## BiGe2InTe5 [#156], Si_In, 1 in every 4 substituted
MACE-MPA-0 (machine-learned potential) results
remark: doubtful: it includes the strain energy of another functional's geometry
ΔE_sub: 0.95 eV

## Hf3Si2 [#127], Nb_Si, 1 in every 12 substituted
r2SCAN+SOC results
mean density of states in a window of roughly ±0.4 eV centred on EF: 0.598 states/eV per atom

## BaMgZn2Ga2 [P-3m1], Li substituting for Zn, 1 in 18
HSE12s results
mean density of states in a window of roughly ±0.4 eV centred on EF: 0.404 states/eV per atom

## WAl [Fd-3m]
mBEEF results
volume per atom: 14.7 Å^3/atom

## CuScSe2 [#12]
BEEF-vdW results
remark: doubtful: it includes the strain energy of another functional's geometry
formation energy per atom: -1.10 eV/atom

## AlRh2Sc3 (110) surface [#123], 4.6 Å slab
r2SCAN meta-GGA results
remark: doubtful
mean density of states in a window of roughly ±0.2 eV centred on EF: 0.667 states/eV per atom

## CuS2Se3Y6 [#12]
DFT (PBEsol) results
remark: without LO-TO splitting
maximum zone-center phonon frequency (no LO-TO splitting): 284 cm-1

## CoMnNi2Pd2Pt6 [#6]
HSE06 hybrid DFT results
remark: doubtful: it includes the strain energy of another functional's geometry
formation energy per atom: -0.38 eV/atom